DFT results

Task: estimate the HISS result for O-deficient site (V_O) with 2 H added, close to the a-Al2O3/a-InGaZnO4 interface (5.1 Å into the amorphous Al2O3 from interface 2) (remark: one site in one model; includes a wider rearrangement of the stack; a lower structure may be missing; the passivant doesn't stay bonded at the defect; an unsure charge correction; not checked against measurements).
Answer: defect passivation energy, H2 molecule reference, mid-gap Fermi level of amorphous InGaZnO4 (negative = energy released) -3.55 eV

Task: estimate the HSE06 result for V_O–H complex near the a-HfO2/a-InGa3Zn2O8 interface (0.2 Å into the amorphous HfO2 from interface 1) (remark: one site in one model; includes a wider rearrangement of the stack; a lower structure may be missing; the passivant doesn't stay bonded at the defect; its depth differs with its charge; not checked against measurements).
Answer: defect passivation energy, H2 molecule reference, mid-gap Fermi level of amorphous InGa3Zn2O8 (negative = energy released) -2.15 eV

Task: estimate the HSE06 result for (Fe_Ga + H) near the a-SiO2/a-InGaZnO4 interface (model 2) (4.1 Å into the amorphous InGaZnO4 from interface 1) (remark: one site in one model; not checked against measurements).
Answer: defect passivation energy, H2 molecule reference, mid-gap Fermi level of amorphous InGaZnO4 (negative = energy released) -1.93 eV

Q: What does HSE06 give for a V_Zn–H complex near the a-HfO2/a-InGaZn4O7 interface (2.2 Å into the amorphous InGaZn4O7 from interface 1) (remark: one site in one model; the defect moves or rebonds away from this site; includes a wider rearrangement of the stack; the passivant doesn't stay bonded at the defect; not checked against measurements)?
A: The defect passivation energy, H2 molecule reference, mid-gap Fermi level of amorphous InGaZn4O7 (negative = energy released) is -2.13 eV.

Task: estimate the HISS result for a Si dangling bond (backed by three O) with added H near the interface of SiO2 on Si(001) (3.1 Å into the amorphous SiO2 from interface 1) (remark: one site in one model; a lower structure may be missing; the same calculation in HSE06 missed its lab check).
Answer: passivation energy relative to H2 molecules (negative if exothermic) with the Fermi level at Si midgap -2.08 eV

Task: estimate the HSE06 result for C on Si's site with added H near the interface of HfO2/SiO2 on Si0.75Ge0.25(001) strained to Si (3.1 Å into the Si0.75Ge0.25 from interface 1, the upper (001) face of Si0.75Ge0.25 against SiO2) (remark: one site in one model; not checked against measurements).
Answer: energy change upon passivation, with atoms supplied by or released as H2 molecules and the Fermi energy at the center of the Si0.75Ge0.25 bandgap (negative when exothermic) 0.17 eV

Q: What does HISS give for O-deficient site (V_O) with 2 H added, close to the a-Al2O3/a-InGaZn4O7 interface (0.4 Å into the amorphous Al2O3 from interface 2) (remark: one site in one model; a nearby site is lower; a lower state of another sort isn't counted; includes a wider rearrangement of the stack; an unsure charge correction; a lower structure may be missing; the passivant doesn't stay bonded at the defect; not checked against measurements)?
A: The defect passivation energy, H2 molecule reference, mid-gap Fermi level of amorphous InGaZn4O7 (negative = energy released) is -3.25 eV.

Task: estimate the HISS result for W_In + H near the interface of amorphous Al2O3 on amorphous In3GaZn2O8 (0.3 Å into the amorphous In3GaZn2O8 from interface 1) (remark: one site in one model; not checked against measurements).
Answer: defect passivation energy, H2 molecule reference, mid-gap Fermi level of amorphous In3GaZn2O8 (negative = energy released) -0.88 eV

Q: What does r2SCAN give for Sn on In's site with added H near the interface of amorphous HfO2 on amorphous In3GaZn2O8 (6.6 Å into the amorphous In3GaZn2O8 from interface 1) (remark: one site in one model; not checked against measurements)?
A: The defect passivation energy, H2 molecule reference, mid-gap Fermi level of amorphous In3GaZn2O8 (negative = energy released) is -1.37 eV.

Task: estimate the HISS result for a Ga dangling bond (backed by three N) with added H near the interface of SiO2 on GaN(1-100) (0.6 Å into the GaN from interface 1) (remark: one site in one model; a lower structure may be missing; the passivant doesn't stay bonded at the defect; the defect moves or rebonds away from this site; not checked against measurements).
Answer: energy change upon passivation, with atoms supplied by or released as H2 molecules and the Fermi energy at the center of the GaN bandgap (negative when exothermic) -0.20 eV

Q: What does HSE06 give for zinc in place of indium plus added hydrogen close to where amorphous Al2O3 meets the (001) surface of bixbyite-phase In2O3 (3.9 Å into the bixbyite In2O3 from interface 1) (remark: one site in one model; not checked against measurements)?
A: The passivation energy E_pass relative to H2 molecules at EF = E_VBM + Eg/2 of bixbyite In2O3 (< 0 if exothermic) is -2.24 eV.

Task: estimate the HSE06 result for an O vacancy with added 2 H near the interface of nitrided SiO2 on the polar faces of 4H-SiC (0.9 Å into the amorphous SiO2 from interface 1, the Si face, (0001), of 4H-SiC against nitrided SiO2) (remark: one site in one model; not checked against measurements).
Answer: passivation energy (negative if exothermic) relative to molecular H2, for EF at the 4H-SiC mid-gap -1.13 eV

Task: estimate the r2SCAN result for Sn_In + H near the interface of amorphous HfO2 on amorphous In2O3 (0.3 Å into the amorphous In2O3 from interface 1) (remark: one site in one model; its depth differs with its charge; not checked against measurements).
Answer: defect passivation energy, H2 molecule reference, mid-gap Fermi level of amorphous In2O3 (negative = energy released) -1.65 eV

Q: What does r2SCAN give for an O vacancy with added 2 H near the interface of amorphous Al2O3 on β-Ga2O3(-201) (1.1 Å into the amorphous Al2O3 from interface 1) (remark: one site in one model; a lower structure may be missing; includes a wider rearrangement of the stack; not checked against measurements)?
A: The passivation reaction energy (negative if exothermic) exchanging atoms with H2 molecules (Fermi level at mid-gap of β-Ga2O3) is -0.60 eV.